Cs2AgTaS4 (space group Fddd, no. 70) was studied in GGA-PBEsol, where its longest distance from S to its first shell of neighbours equals 2.514 Å.

lanthanum arsenide (LaAs) (space group P6_3/mmc, no. 194) (starting prototype: wurtzite) was studied in HSE06+D3(BJ)+SOC, where its theoretical band gap equals 0.47 eV.

CaZn2PAs (space group P3m1, no. 156) was studied in MACE-MPA-0 (machine-learned potential), where its volume equals 20.5 Å³/atom.

Within DFT-LDA, AlB5N3P3 (space group P3m1, no. 156) is found to have a density of states within about 0.4 eV of the Fermi level of 0.268 states/eV per atom.